With ωB97M-V//ωB97X-D3(BJ), we obtain for gaseous Pd(OAc) (name: (acetato)palladium) a Pd 4d weight in the excess-electron MO of the rearranged anion of 70 %, an O 2p weight in the excess-electron MO of the rearranged anion of 15 %, a Pd 5s weight in the excess-electron MO of the rearranged anion of 8 %, a part of the additional electron's orbital in the structurally rearranged anion not attributable to the isolated atoms' occupied shells of 7 % and an RMS radius of the excess-electron orbital in the rearranged anion of 1.5 Å.